At the SevenNet-l3i5+D3(BJ) (machine-learned potential) level, 2H-SnS2 in P-3m1 (under uniaxial strain of -0.75% in the [1-100] direction) shows a mean atomic volume of 22.5 A^3/atom. At the MACE-MPA-0 (machine-learned potential) level, Ru2GeTa in P4/mmm shows a mean atomic volume of 14.9 A^3/atom.